crystal & space group & system & method & remark & result \\
\hline
Zn$_3$Cd$_3$S$_5$Se & No. 8 & ε$_{biax}$ = +1% in the (001) plane & GGA-PBEsol & - & electron band mass 0.13 m_0 \\
Ti3Si3N8 & P-6 & - & MACE-MPA-0 (machine-learned potential) & - & average volume per atom 12.1 Å³/atom \\
FeCa$_2$I$_6$ & No. 225 & - & LDA & - & E$_{form}$ -1.12 eV per atom \\
Sn$_2$Si$_4$C$_3$Ge$_3$ & No. 156 & - & LDA & - & average volume per atom 16.7 Å³/atom \\
MnSe & No. 166 & ε$_{biax}$ = -1% in the (0001) plane & MACE-MPA-0 (machine-learned potential) & - & E$_{strained}$ − E$_{unstrained}$ 1.201 meV atom⁻¹; mean in-plane stress σ$_∥$ (positive = tensile) -0.958 GPa \\
PbLiBr$_3$ & No. 221 & - & SevenNet-l3i5 (machine-learned potential) & - & average volume per atom 41.9 Å³/atom \\
AgPtMo$_3$W$_3$ & No. 47 & - & PET-MAD-S 1.6 (machine-learned potential) & - & minimum optical phonon frequency ω$_{min}$ at the Γ point (imaginary modes negative) 93.20 cm-1 \\
Ca$_5$OS$_4$ & No. 139 & with the lattice vectors of Pb$_5$OS$_4$ & GGA-PBEsol & - & average nearest-neighbour interatomic distance 2.695 Å; d$_{avg}$ (Ca site to first-shell neighbours) 2.849 Å \\
FeVO4 & Cmcm & - & GGA-PBE & not the ground state & magnetic moment per atom 0.83 μ_B/atom \\
Sn$_2$NiBa$_2$O$_7$ & No. 1 & - & r²SCAN & - & calculated gap between occupied and unoccupied bands at the sampled k-points (may overestimate the band gap, reported as 0 below 0.1 eV) 0.92 eV \\
HgCd$_6$PbSe$_8$ & No. 6 & ε$_{biax}$ = +1.5% in the (001) plane & GGA-PBE & - & calculated band gap 0.22 eV \\
MgCd3O4 & P3m1 & +1% uniaxial strain along [0001] & LDA & - & average lateral strain -0.454 % \\
NaLiTaNbSe6 & R3 & - & GGA-PBE & - & E$_{form}$ -0.74 eV per atom \\
WV$_2$TiN$_4$ & No. 25 & ε$_{biax}$ = +0.8% in the (001) plane & GGA-PBE & - & distance from tungsten to the furthest atom in its first coordination sphere 2.133 Å; relative change in the (001) interplanar spacing -0.394 % \\
CrVB$_7$C & No. 6 & - & MACE-MPA-0 (machine-learned potential) & - & average volume per atom 7.5 Å³/atom \\
Ru$_2$Co$_2$SiGe & No. 187 & pressure: 4 GPa & MACE-MPA-0 (machine-learned potential) & - & average volume per atom 12.3 Å³/atom \\
BN & - & sheet, strained +2.4% along both in-plane axes & GGA-PBE & - & E$_{strained}$ − E$_{unstrained}$ 32.32 meV atom⁻¹; mean in-plane 2D stress (positive = tensile) 7.481 N/m \\
K$_3$SbO$_3$ & No. 217 & - & SevenNet-l3i5 (machine-learned potential) & without LO-TO splitting & highest-frequency Γ mode without LO–TO splitting 615 cm-1 \\
Zr3PtS8 & R-3m & - & GGA-PBE & - & calculated band gap 0.47 eV \\
AlSc$_3$B$_2$N$_6$ & No. 8 & - & SCAN & - & calculated minimum direct band gap 1.964 eV \\
hexagonal close-packed Pt & - & - & GGA-PBEsol & - & ⟨v$_F$⟩ 3.746 10⁵ m/s; E − E$_{fcc}$ 68.60 meV atom⁻¹ \\
Ga$_4$Se$_3$S & No. 156 & - & PBE+D3(BJ) & - & E$_{form}$ -0.60 eV per atom \\
Al$_2$In$_4$N$_3$As$_3$ & No. 25 & ε$_{biax}$ = -3% in the (001) plane, all other strains zero & GGA-PBEsol & - & calculated band gap 0.00 eV \\
GaAlTe2 & - & sheet, +0.8% biaxial strain in its plane & PBEsol+SOC & doubtful & electron affinity (EA) 3.76 eV \\